SevenNet-l3i5 (machine-learned potential) predicts that triclinic Cs2SeSO5 [P1] (remark: doubtful: the cell and its end members may not have kept one structure) has a mixing energy relative to Cs2Se2O5 and Cs2S2O5 in the P1 structure of 3.641 meV atom⁻¹.